{"formula": "Rb3Y2US6", "sg": "C2/m", "xc": "r2SCAN+rVV10", "U local moment [μ_B]": 2.61}
{"formula": "cubic Mn2PdTe4 (manganese palladium telluride)", "sg": "No. 227", "xc": "r2SCAN+rVV10", "Mn local moment [μ_B]": 3.78, "Pd local moment [μ_B]": -0.29, "Te local moment [μ_B]": -0.15}
{"formula": "tetragonal MnPt5As (manganese platinum arsenide)", "sg": "No. 123", "xc": "DFT (r2SCAN)", "Mn local moment [μ_B]": 4.20}
{"formula": "rhombohedral KTl2UBr6 (potassium thallium uranium bromide)", "sg": "No. 146", "xc": "r2SCAN+U", "U local moment [μ_B]": 2.79}
{"formula": "monoclinic CdF8H2Mn", "sg": "No. 12", "xc": "r2SCAN+U+rVV10", "Mn local moment [μ_B]": 2.50}
{"formula": "Pd12PtAg3", "sg": "P4/mmm", "xc": "DFT (r2SCAN)", "Pt local moment [μ_B]": 0.49}
{"formula": "orthorhombic MnSnSb (manganese tin antimonide)", "sg": "No. 70", "xc": "DFT (r2SCAN)", "Mn local moment [μ_B]": 3.57, "Sn local moment [μ_B]": -0.09, "Sb local moment [μ_B]": -0.13}
{"formula": "CrPd3Pt4", "sg": "I4/mmm", "xc": "DFT (r2SCAN)", "Cr local moment [μ_B]": 3.02, "Pt local moment [μ_B]": 0.05}
{"formula": "orthorhombic C2EuNaO6", "sg": "No. 26", "xc": "DFT (r2SCAN)", "Eu local moment [μ_B]": 6.11}
{"formula": "tetragonal Mn-Ni-Rh compound Mn5NiRh4", "sg": "No. 123", "xc": "DFT (r2SCAN)", "Ni local moment [μ_B]": 0.99}
{"formula": "Na2LiNiCl6", "sg": "P1", "xc": "r2SCAN+U", "Ni local moment [μ_B]": 1.25}
{"formula": "CdMoF6", "sg": "R-3", "xc": "r2SCAN+U", "Mo local moment [μ_B]": 1.13}